Within RPBE on rescaled r2SCAN geometries, the C-C pair (C off-centre on a vacant Ni site) in NiSi [Pnma] (MnP type structure, 96-site supercell) (remark: not checked against measurements; may include binding to the vacancy beside C; the two sharing one site, which wasn't tried, may be lower; the interaction reaches far, so further shells and periodic images may matter; only an order of magnitude, with no vibrational entropy) is found to have a base-10 logarithm of the mass-action constant for pair formation at 100 °C (dilute solution, concentrations per host atom) of 17.0 and a base-10 logarithm of the mass-action constant for pair formation at 400 °C (dilute solution, concentrations per host atom) of 9.6.
The V-N pair (V on Cu's site and interstitial N) in Cu [Fm-3m] (108-site supercell) was studied in PBEsol on rescaled r2SCAN geometries (remark: not checked against measurements; only an order of magnitude, with no vibrational entropy), where its base-10 logarithm of the mass-action constant for pair formation at 100 °C (dilute solution, concentrations per host atom) equals 22.1 and its base-10 logarithm of the mass-action constant for pair formation at 400 °C (dilute solution, concentrations per host atom) equals 12.6.